compound; space group; functional; result; expt.
tetratin triphosphide; #166; DFT (r2SCAN); "density ρ 5.78 g cm⁻³; formation energy with respect to competing phases 35 meV atom⁻¹; E_coh per atom 3.32 eV/atom; D(E_F) 0.24 per eV per atom"; density = 5.87 g/cm³ (As3Sn4 type, X-ray diffraction)
Ag2W2O7; P-1; DFT (r2SCAN); "self-trapped hole (STH) level above E_v 0.57 eV; E_ST(h⁺) 0.21 eV"; -